a-InGaZnO4 (cooling rate 270 K/ps), O atom (of a hydroxyl; neighbours In at 2.15 Å (which has 5 O), In at 2.18 Å (6 O), In at 2.43 Å (7 O); H at 0.978 Å; 0.98 Å from the defect) at interstitial H (charge +1; as a hydroxyl; nearest metals In at 2.6 Å, In at 2.7 Å, In at 2.8 Å, Ga at 2.8 Å and Zn at 2.9 Å) by HSE06 on r2SCAN geometries (remark: such values missed their lab check; a learned potential made the glass; includes a lasting rearrangement of the glass) → quadrupole coupling C_Q of ¹⁷O -5.13 MHz, field-gradient asymmetry η 0.66